- Cd2 Hg1 S2 Se1 (space group P3m1): Stillinger-Weber (force field) (remark: without LO-TO splitting) highest optical phonon frequency at Γ 369 cm⁻¹
- intermetallic IrPtAgAl (space group P4mm): SevenNet-l3i5 (machine-learned potential) (remark: without LO-TO splitting) highest optical phonon frequency at Γ 381 cm⁻¹